PET-MAD-S 1.6 (machine-learned potential) gives SnPtS4 in P-3m1 (remark: doubtful: it includes the strain energy of another functional's geometry) a formation energy from the elements of -0.5 eV/atom.
GGA-PBE predicts that Ta2O5 in I4/mmm has a formation energy from the elements of -2.7 eV/atom. Experiment gives Ta2O5 (phase not stated) a formation enthalpy of -2100 kJ/mol (298 K).
MACE-MPA-0 (machine-learned potential) gives LaAg2Al3 in P6/mmm a formation energy from the elements of -0.4 eV/atom.
GGA-PBEsol predicts that CuPt-ordered GaAlAs2 has a formation energy from the elements of -0.4 eV/atom.